## NiCuAl (Imma), at 4.5 GPa
PBEsol results
DOS within ~0.2 eV of EF: 0.485 states/eV per atom

## Pt5Si3 (Pbam)
r2SCAN results
DOS within ~0.4 eV of EF: 0.289 states/eV per atom
modulus of rigidity (Hill average): 34.35 GPa
Young's modulus E in the Hill approximation: 97.10 GPa
Poisson's ratio (Hill): 0.414
polycrystalline longitudinal sound velocity: 4.004 km s⁻¹
isotropic aggregate VS: 1.537 km s⁻¹

## La4GeAsTe2 (P2/m)
HSE06 results
DOS within ~0.2 eV of EF: 0.282 states/eV per atom
modulus of rigidity (Hill average): 36.13 GPa
Young's modulus E in the Hill approximation: 90.41 GPa
Poisson's ratio (Hill): 0.251
polycrystalline longitudinal sound velocity: 4.184 km s⁻¹
isotropic aggregate VS: 2.412 km s⁻¹

## AlN (F-43m), at 3 GPa
HSE06 results
calculated band-gap energy: 4.59 eV
observed: AlN (zincblende, F-43m) at ambient pressure: band gap 5.4 eV (298 K)

## InSc2Al4N7 (R3m, no. 160), (0001) biaxial strain, ε = -2%
r2SCAN results
(0001) out-of-plane strain: 0.948 %

## Ta2Si (I4/mcm, no. 140), under uniaxial strain of +1.6% in the [110] direction
MACE-MPA-0 (machine-learned potential) results
volume per atom: 16.3 Å^3/atom

## AlB2-type BaGa2 (P6/mmm, no. 191)
PBEsol results
theoretical density: 5.517 g/cm^3
mean distance to the closest neighbouring atom: 2.871 Å
unit-cell edge length a: 4.373 Å
length of lattice vector c: 5.029 Å
avg. NN distance at the Ba site (12 neighbors): 3.563 Å
observed: a = 4.432, c = 5.064 Å (AlB2 type)

## TaNbW2 (Pmmm)
SG4 results
remark: without LO-TO splitting
top zone-centre optical mode: 256 1/cm

## MgFeC2O6 (R-3)
PBEsol+DMFT results
calculated band-gap energy: 3.19 eV

## ordered ScSi1.5Ge0.5 (Pm, no. 6)
PET-OMat-S (machine-learned potential) results
modulus of rigidity (Hill average): 65.03 GPa
Young's modulus E in the Hill approximation: 155.8 GPa
Poisson's ratio (Hill): 0.198
polycrystalline longitudinal sound velocity: 6.617 km s⁻¹
isotropic aggregate VS: 4.061 km s⁻¹
θD from the mean sound velocity: 515.8 K

## FeNi2Se4 (C2/m), spins up-up-down
PBEsol results
volume per atom: 15.6 Å^3/atom

## FeMnNi3 (Imm2, no. 44)
PBEsol results
DOS within ~0.2 eV of EF: 1.315 states/eV per atom
spin polarization near the Fermi level: 7.14 %
highest spin magnetic moment among all atomic sites: 2.606 μ_B